| Crystal | Space group | Case | Method | Directionally averaged lattice contribution to the thermal conductivity at 300 K (MLFF + BTE) [W m-1 K-1] | Largest eigenvalue of the κl tensor at 300 K (MLIP + BTE) [W m-1 K-1] | Lattice thermal conductivity along the least conductive direction at 300 K (BTE, machine-learned potential) [W m-1 K-1] | Ratio of maximum to minimum directional lattice thermal conductivity at 300 K from the Boltzmann transport equation with a machine learning interatomic potential | Isotropic average of κl at 300 K in the absence of isotopic disorder (MLFF-based Boltzmann transport calculation) [W m-1 K-1] | Mean relative phonon linewidth at 300 K (BTE, machine-learning potential) [%] |
|---|---|---|---|---|---|---|---|---|---|
| HfCoAs | F4̄3m, #216 | temperature: 300 | Boltzmann equation in PET-OMat, on a structure that the potential relaxed and DFT didn't | 15.79 | 15.79 | 15.79 | 1.00 | 15.88 | 0.6 |
| SrI2 | Pnnm | temperature: 300 | Boltzmann equation in PET-MAD, on a structure that the potential relaxed and DFT didn't | 0.55 | 0.59 | 0.51 | 1.16 | 0.55 | 5.7 |
| NaZn₂InTe₄ | Pmn2₁, #31 | temperature: 300 | Boltzmann equation in PET-MAD, on a structure that the potential relaxed and DFT didn't | 1.77 | 2.01 | 1.48 | 1.36 | 1.79 | 1.8 |
| CuRhO₂ | R3̄m, #166 | temperature: 300 | Boltzmann equation in PET-MAD, on a structure that the potential relaxed and DFT didn't | 49.92 | 50.93 | 49.42 | 1.03 | 51.03 | 3.8 |
| SrCu₂O₄ | Fmmm, #69 | temperature: 300 | Boltzmann equation in PET-MAD, on a structure that the potential relaxed and DFT didn't | 13.83 | 32.13 | 4.66 | 6.89 | 14.01 | 1.8 |
| AgTaO₃ | R3̄c, #167 | temperature: 300 | Boltzmann equation in PET-MAD, on a structure that the potential relaxed and DFT didn't | 6.07 | 6.40 | 5.90 | 1.08 | 6.08 | 3.6 |
| NaCaI3 | R-3 | temperature: 300 | Boltzmann equation in PET-MAD, on a structure that the potential relaxed and DFT didn't | 0.59 | 0.60 | 0.57 | 1.05 | 0.59 | 6.3 |
| NaAgSnO₃ | C2/m, #12 | temperature: 300 | Boltzmann equation in PET-MAD, on a structure that the potential relaxed and DFT didn't | 2.19 | 2.95 | 1.65 | 1.79 | 2.20 | 4.2 |
| PbBeGeO₄ | Pnma, #62 | temperature: 300 | Boltzmann equation in PET-MAD, on a structure that the potential relaxed and DFT didn't | 3.97 | 4.69 | 3.14 | 1.49 | 4.01 | 1.7 |
| NaS | P-6m2 | temperature: 300 | Boltzmann equation in PET-MAD (on a structure that the potential relaxed and DFT didn't) | 1.60 | 2.00 | 1.00 | 2.00 | 1.70 | 4.6 |
| ZrNiGe half-Heusler | - | temperature: 300 | Boltzmann equation in PET-OMat, on a structure that the potential relaxed and DFT didn't | 18.91 | 18.91 | 18.91 | 1.00 | 21.81 | 0.6 |
| AlWO4 | Immm | temperature: 300 | Boltzmann equation in PET-MAD, on a structure that the potential relaxed and DFT didn't | 20.82 | 27.51 | 12.14 | 2.27 | 20.97 | 1.3 |